Calculated properties

DFT-HSE06 predicts that Si-site Sr (Sr_Si) in beta-Si3N4 (charge state -2, Sr relaxed off-center, resembling an interstitial–vacancy pair) (remark: its small supercell probably lowers the symmetry) has an on-site force constant of Sr (softest direction) of 6.4 eV/Å², an on-site force constant of Sr (intermediate direction) of 10.8 eV/Å² and an on-site force constant of Sr (stiffest direction) of 21.7 eV/Å².